DFT results

We ran transition-state theory on HSE06-D3(BJ)//r²SCAN+rVV10 with a CCSD(T) cluster correction on the etch step (*Ge)(*GeH)2GeH + MeOH(g) → (*Ge)(*GeH)2Ge(OCH3) + H2(g) (MeOH replacing H) on hydrogen-terminated germanium (110) with one Ge-H bond per top-layer atom (1.36 nm² cell) (remark: r2SCAN+rVV10 missed its lab check on barriers) and found that its base-10 logarithm of the reaction rate in s⁻¹ per unoccupied site, starting from the gaseous reactant at 1 Torr and 25 °C is -27.0, its base-10 logarithm of the reaction rate in s⁻¹ per unoccupied site, starting from the gaseous reactant at 1 Torr and 250 °C is -14.4, its base-10 logarithm of the reaction rate in s⁻¹ per unoccupied site, starting from the gaseous reactant at 1 Torr and 600 °C is -7.5, its log10 k (k in s⁻¹, reaction from the adsorbed state, 25 °C) is -20.1 and its log10 k (k in s⁻¹, reaction from the adsorbed state, 250 °C) is -6.5.
We ran transition-state theory on r²SCAN+rVV10 on the reaction SiH2Cl2(g) → SiH2Cl* + Cl* (dissociative adsorption) at two top atoms that surface each other across a trough (bare Si and bare Si) on otherwise H-passivated Si(110) surface (1.25 nm² cell) (remark: this method missed its lab check on barriers; a lower path may exist) and found that its log₁₀ of the rate of crossing the barrier from the gas, per free site, in s⁻¹, at p = 1 Torr and T = 400 °C is 0.2, its log₁₀ of the rate of crossing the barrier from the gas, per free site, in s⁻¹, at p = 1 Torr and T = 600 °C is 0.6, its log₁₀ of the rate of crossing the barrier from the gas, per free site, in s⁻¹, at p = 1 Torr and T = 800 °C is 0.9, its log₁₀ of the rate of crossing the barrier from the gas, per free site, in s⁻¹, at p = 1 Torr and T = 1000 °C is 1.1, its log10 of the surface reaction rate constant in s⁻¹, starting from the adsorbed state, at 400 °C is 8.7 and its log10 of the surface reaction rate constant in s⁻¹, starting from the adsorbed state, at 600 °C is 9.4.
We ran transition-state theory on rev-vdW-DF2//r²SCAN+rVV10 on the reaction SiCl4(g) → SiCl3* + Cl* (dissociative adsorption) at the two atoms of one dimer (bare Ge and bare Ge) on Si(001)-(2×1) with all other surface sites capped by H (2.36 nm² cell) (remark: r2SCAN+rVV10 missed its lab check on barriers) and found that its log₁₀ of the rate of crossing the barrier from the gas, per free site, in s⁻¹, at p = 1 Torr and T = 400 °C is 0.1, its log₁₀ of the rate of crossing the barrier from the gas, per free site, in s⁻¹, at p = 1 Torr and T = 600 °C is 0.5, its log₁₀ of the rate of crossing the barrier from the gas, per free site, in s⁻¹, at p = 1 Torr and T = 800 °C is 0.8, its log₁₀ of the rate of crossing the barrier from the gas, per free site, in s⁻¹, at p = 1 Torr and T = 1000 °C is 1.0, its log10 of the surface reaction rate constant in s⁻¹, starting from the adsorbed state, at 400 °C is 8.1 and its log10 of the surface reaction rate constant in s⁻¹, starting from the adsorbed state, at 600 °C is 9.0.
When the etch step (*O)2SiCl2 + HF(g) → (*O)SiCl2F + *OH (HF breaking the Si-O back bond; once the site has reacted with 1 HCl) on amorphous SiO₂ with a surface OH density of 4.1 nm⁻² (at the Si that starts bonded to O at 1.60, O at 1.61, Cl at 2.02 and Cl at 2.04 Å, whose 1.61 Å bond breaks, 1.45 nm² cell) is calculated with transition-state theory on RPBE//r²SCAN+rVV10 (remark: r2SCAN+rVV10 missed its lab check on barriers; one patch of a glass that a learned potential made; one site of one small amorphous model; the surface is metastable, as it has a lower form), the base-10 logarithm of the reaction rate in s⁻¹ per unoccupied site, starting from the gaseous reactant at 1 Torr and 25 °C is -18.0, the base-10 logarithm of the reaction rate in s⁻¹ per unoccupied site, starting from the gaseous reactant at 1 Torr and 250 °C is -9.3, the base-10 logarithm of the reaction rate in s⁻¹ per unoccupied site, starting from the gaseous reactant at 1 Torr and 600 °C is -4.6, the log10 k (k in s⁻¹, reaction from the adsorbed state, 25 °C) is -12.3 and the log10 k (k in s⁻¹, reaction from the adsorbed state, 250 °C) is -1.8.
We ran transition-state theory on rev-vdW-DF2//r²SCAN+rVV10 on the reaction N-AlCl2* + NH3 → N-AlCl(NH2)* + HCl (co-reactant's ligand exchange; following N-H* + AlCl3 → N-AlCl2* + HCl; the grafted Al is bonded to one N and two NH2 of the surface) on β-Si₃N₄(0001) surface with 6.0 NH₂/nm² and 6.0 NH/nm² (1.50 nm² cell) (remark: r2SCAN+rVV10 missed its lab check on barriers; the products lie above the transition state) and found that its log₁₀ of the rate of crossing the barrier from the gas, per free site, in s⁻¹, at p = 1 Torr and T = 100 °C is -3.8, its log₁₀ of the rate of crossing the barrier from the gas, per free site, in s⁻¹, at p = 1 Torr and T = 200 °C is -2.5, its log₁₀ of the rate of crossing the barrier from the gas, per free site, in s⁻¹, at p = 1 Torr and T = 300 °C is -1.6, its log₁₀ of the rate of crossing the barrier from the gas, per free site, in s⁻¹, at p = 1 Torr and T = 400 °C is -1.0, its log k (base 10, s⁻¹) relative to an intermediate as the starting state, T = 100 °C is 2.0 and its log k (base 10, s⁻¹) relative to an intermediate as the starting state, T = 200 °C is 4.3.
When the reaction SiH2(g) + CH3* → CH2(SiH3)* (insertion in a surface bond) at a surface Si atom at a step's edge on 4H-SiC(0001̄) with bilayer-height steps and H termination away from the reaction site (a neighbouring Si bears H, 2.62 nm² cell) is calculated with transition-state theory on ωB97M-V//r²SCAN+rVV10 with a CCSD(T) cluster correction (remark: not checked against measurements; a structure isn't fully relaxed), the log₁₀ of the rate of crossing the barrier from the gas, per free site, in s⁻¹, at p = 1 Torr and T = 1100 °C is -0.2, the log₁₀ of the rate of crossing the barrier from the gas, per free site, in s⁻¹, at p = 1 Torr and T = 1350 °C is 0.3 and the log₁₀ of the rate of crossing the barrier from the gas, per free site, in s⁻¹, at p = 1 Torr and T = 1600 °C is 0.7.